Calculated properties

Within PET-OMat-S (machine-learned potential), PtIr2NiGe4 (space group Pm) is found to have a lowest q = 0 optical phonon frequency ν_opt (minus sign if imaginary) of 66.65 cm-1.
Sc2SbS (space group R-3m) was studied in MACE-MPA-0 (machine-learned potential), where its lowest q = 0 optical phonon frequency ν_opt (minus sign if imaginary) equals 138.3 cm-1.
Within PET-OMat-S (machine-learned potential), Co2AgPd (space group P21/m) is found to have a lowest q = 0 optical phonon frequency ν_opt (minus sign if imaginary) of 62.19 cm-1.
Hg1 Mg1 Se1 Te1 (space group R3m) was studied in r2SCAN meta-GGA, where its lowest q = 0 optical phonon frequency ν_opt (minus sign if imaginary) equals 25.33 cm-1.
Within DFT (PBEsol), F6 Mn2 Sr1 (space group P-31m) is found to have a lowest q = 0 optical phonon frequency ν_opt (minus sign if imaginary) of 81.29 cm-1.
Ag4 Al6 Ir1 Ni1 (space group P4mm) was studied in SevenNet-l3i5 (machine-learned potential), where its lowest q = 0 optical phonon frequency ν_opt (minus sign if imaginary) equals 17.17 cm-1.
Al2 Fe1 Mn4 O1 (space group P-3m1) was studied in SevenNet-l3i5 (machine-learned potential) (remark: doubtful: it relaxed to a cell whose proportions differ from the given one's by over 8%), where its lowest q = 0 optical phonon frequency ν_opt (minus sign if imaginary) equals 83.45 cm-1.
Within MACE-MPA-0 (machine-learned potential), Ni1 Pd6 (space group C2/m) is found to have a lowest q = 0 optical phonon frequency ν_opt (minus sign if imaginary) of 87.06 cm-1.
WPt7 (space group Fm-3m) was studied in HSE12s, where its lowest q = 0 optical phonon frequency ν_opt (minus sign if imaginary) equals -36.95 cm-1.
Cu1 In4 Ni5 (space group P4/mmm) was studied in MACE-MPA-0 (machine-learned potential), where its lowest q = 0 optical phonon frequency ν_opt (minus sign if imaginary) equals 54.84 cm-1.
RhGa2 (space group P4/mmm) was studied in vdW-DF3-opt2, where its lowest q = 0 optical phonon frequency ν_opt (minus sign if imaginary) equals 104.0 cm-1.
Al1 Fe3 Ti2 (space group P4/mmm) was studied in PET-OMat-S (machine-learned potential), where its lowest q = 0 optical phonon frequency ν_opt (minus sign if imaginary) equals 129.6 cm-1.
Within SevenNet-l3i5 (machine-learned potential), Al1 Sr6 Zn1 (space group Cmmm) is found to have a lowest q = 0 optical phonon frequency ν_opt (minus sign if imaginary) of 42.38 cm-1.
Al1 B2 (space group P6/mmm) (with the lattice vectors of MgB2) was studied in MACE-MPA-0 (machine-learned potential), where its lowest q = 0 optical phonon frequency ν_opt (minus sign if imaginary) equals 144.5 cm-1.
Ga3 Hf2 (space group P-1) was studied in PET-MAD-S 1.6 (machine-learned potential), where its lowest q = 0 optical phonon frequency ν_opt (minus sign if imaginary) equals 47.12 cm-1.
Ca3Cu2Be2P4 (space group P-3m1) was studied in PET-OMAD-S (machine-learned potential), where its lowest q = 0 optical phonon frequency ν_opt (minus sign if imaginary) equals 71.19 cm-1.
double perovskite Ba2CdWO6 (at 12 GPa) was studied in DFT (PBEsol) (remark: doubtful), where its lowest q = 0 optical phonon frequency ν_opt (minus sign if imaginary) equals -127.4 cm-1.
Fe5 Ga1 Si2 (space group I4/mmm) was studied in PET-OMat-S (machine-learned potential), where its lowest q = 0 optical phonon frequency ν_opt (minus sign if imaginary) equals 133.5 cm-1.
Within MACE-MPA-0 (machine-learned potential), Co1 Fe3 Ni8 (space group C2/m) is found to have a lowest q = 0 optical phonon frequency ν_opt (minus sign if imaginary) of 128.1 cm-1.
Within PET-OMat-S (machine-learned potential), C1 Mn6 N2 (space group P-31m) is found to have a lowest q = 0 optical phonon frequency ν_opt (minus sign if imaginary) of 164.9 cm-1.
Au2 U1 (space group P6/mmm) was studied in DFT (PBEsol) (remark: not the ground state), where its lowest q = 0 optical phonon frequency ν_opt (minus sign if imaginary) equals 68.05 cm-1.
K2LaNb5O15 (space group P4/mbm) (-3.6% biaxial strain in the (001) plane) was studied in r2SCAN meta-GGA, where its lowest q = 0 optical phonon frequency ν_opt (minus sign if imaginary) equals -268.7 cm-1, its mean electronic dielectric constant ε_∞ equals 5.434, its direction-averaged n(0) equals 2.331 and its optical anisotropy Δn (n_e − n_o) equals 0.080.
Pb5ZnSe3Te3 (space group P3m1) was studied in MACE-MPA-0 (machine-learned potential), where its lowest q = 0 optical phonon frequency ν_opt (minus sign if imaginary) equals -26.84 cm-1.
Bi2 Cu1 Zr6 (space group P-62m) was studied in SevenNet-0 (machine-learned potential), where its lowest q = 0 optical phonon frequency ν_opt (minus sign if imaginary) equals 15.35 cm-1.